Simulation summary

We ran PBE+D3 on fluorite cadmium fluoride (space group Fm$\bar{3}$m) (at 4 GPa) and found that its harmonic mean of the directional hole effective masses is 2.696 m_e.
When cubic Mn$_{6}$GaAgN$_{2}$ (space group Fm$\bar{3}$m) is calculated with LDA (remark: doubtful), the magnetic moment per atom is 0.39 μB/atom.